Calculated properties

Q: What does GGA-PBEsol give for Cu2InGaO4 (#164)?
A: The Hill shear modulus is 43.53 GPa, the Young's modulus (Voigt–Reuss–Hill average) is 119.1 GPa, the single-crystal elastic constant C11 is 192.6 GPa, the single-crystal elastic constant C12 is 88.85 GPa and the single-crystal elastic constant C13 is 115.3 GPa.

Task: estimate the SevenNet-0+D3(BJ) (machine-learned potential) result for InGa3Se4 (#8).
Answer: Hill shear modulus 14.64 GPa and Young's modulus (Voigt–Reuss–Hill average) 37.90 GPa

Q: What does GFN1-xTB (tight binding) give for alpha-Ge?
A: The Hill shear modulus is 32.60 GPa, the Young's modulus (Voigt–Reuss–Hill average) is 84.57 GPa, the single-crystal elastic constant C11 is 103.9 GPa, the single-crystal elastic constant C12 is 52.39 GPa, the single-crystal elastic constant C44 is 38.17 GPa and the ν (Hill average) is 0.297.
In experiments on it, the shear modulus is 52 GPa (diamond cubic, 300 K, square root of c44(c11-c12)/2 from single-crystal constants), the Young's modulus is 131.6 GPa (isotropic aggregate from single-crystal data), the C11 is 129.2 GPa (single crystal, 273 K, high purity), the C12 is 48.3 GPa (single crystal, 298 K, adiabatic), the C44 is 68 GPa (diamond, 300 K) and the Poisson's ratio is 0.27 (298 K).

Task: estimate the r²SCAN result for MgGe2O5 (#63).
Answer: Hill shear modulus 81.78 GPa, Young's modulus (Voigt–Reuss–Hill average) 214.2 GPa, ν (Hill average) 0.310, longitudinal sound velocity v_l (polycrystalline) 7.783 km s⁻¹, polycrystalline transverse sound velocity 4.085 km s⁻¹ and Debye temperature Θ_D from the average sound velocity 619.8 K

Q: What does PET-OMat-S (machine-learned potential) give for Ti2Rh3Co3 (#115)?
A: The Hill shear modulus is 97.61 GPa, the Young's modulus (Voigt–Reuss–Hill average) is 249.6 GPa, the single-crystal elastic constant C11 is 260.2 GPa, the single-crystal elastic constant C12 is 153.0 GPa, the single-crystal elastic constant C13 is 146.7 GPa and the single-crystal elastic constant C33 is 277.9 GPa.

Q: What does GGA-PBEsol give for Sc3InAlN5 (#160)?
A: The Hill shear modulus is 140.1 GPa, the Young's modulus (Voigt–Reuss–Hill average) is 344.6 GPa, the single-crystal elastic constant C11 is 414.3 GPa and the single-crystal elastic constant C12 is 124.1 GPa.

Q: What does PET-OMAD-S (machine-learned potential) give for Nowotny–Juza LiCdAs?
A: The Hill shear modulus is 27.99 GPa, the Young's modulus (Voigt–Reuss–Hill average) is 70.27 GPa, the single-crystal elastic constant C11 is 78.59 GPa, the single-crystal elastic constant C12 is 32.55 GPa, the single-crystal elastic constant C44 is 31.89 GPa and the ν (Hill average) is 0.256.

Q: What does PET-OMAD-S (machine-learned potential) give for Sn2GeSi5 (#8)?
A: The Hill shear modulus is 34.49 GPa and the Young's modulus (Voigt–Reuss–Hill average) is 88.60 GPa.